| formula | space group | system | functional | remark | electron effective mass m* [m0] | measured |
|---|---|---|---|---|---|---|
| HfO2 | Pca21 | - | PBE | - | 1.89 | - |
| YNbO4 | Pmc21 | - | PBE | - | 2.96 | - |
| GeSiO4 | No. 109 | using the SnSiO4 cell parameters | SCAN | - | 0.21 | - |
| BaPI | Cc | - | PBE+D3 | doubtful: the gap is so narrow that the bands may be inverted | 0.17 | - |
| ScGaAl2N4 | No. 6 | sheared by +5.4% between the [001] and [010] axes | PBE | - | 0.31 | - |
| HgMg7Te8 | No. 6 | - | RPBE | - | 0.17 | - |
| NaBiS2 | No. 141 | (001) in-plane biaxial strain of +3% | rVV10 | - | 0.16 | - |
| In2AlP3 | No. 119 | - | PBE | - | 0.10 | - |
| sarcopside-type Ni3P2O8 | No. 14 | +3% strain along the [010] axis, no transverse cell relaxation | PBEsol | doubtful | 3.45 | - |
| PbGa2O4 | No. 9 | +1.5% biaxial strain in (001), no Poisson relaxation | GLLB-SC | doubtful | 0.84 | - |
| Pb2ZrTiO6 | No. 123 | - | PBE | doubtful | 0.28 | - |
| cubic perovskite PbZrO3 | - | - | BLYP | - | 0.28 | - |
| Pb2HfTiO6 | No. 160 | - | PBEsol | - | 1.18 | - |
| Li2SiO3 | No. 36 | - | PBEsol | - | 0.55 | - |
| Ge3Si3N8 | Cc | +2% biaxial strain in the (100) plane, other dimensions held | r2SCAN+D3(BJ)-ATM | - | 0.34 | - |
| GaAl2N3 | No. 156 | - | r2SCAN+D3(BJ) | doubtful | 0.26 | - |
| Y2TaNbO8 | No. 5 | -0.75% uniaxial strain parallel to [001] | r²SCAN | - | 3.63 | - |
| BePdF6 | R-3 | -2.4% biaxial strain in the (0001) plane | revPBE | doubtful | 3.40 | - |
| SnGeBi4Te8 | - | 2D sheet | GLLB-SC | - | 0.11 | - |
| MgO | No. 225 | (001) in-plane biaxial strain of -0.8% | r²SCAN | - | 0.35 | - |
| HfTi3O8 | No. 65 | (010) in-plane biaxial strain of -0.75% | PBEsol | doubtful | 0.98 | - |
| TiO2(B) | C2/m | +1.5% biaxial strain in the (100) plane | GFN1-xTB (tight binding) | doubtful | 2.53 | unstrained TiO2 (anatase, I41/amd): electron mass 1 m_e (approximate) |
| InGa2N3 | No. 156 | sheared by +4.5% between the [11-20] and [0001] axes | PW91 | doubtful: the differences between the cells may be largely numerical noise or rounding | 0.09 | - |
| CdZn3S3Se | No. 6 | - | PBEsol | - | 0.14 | - |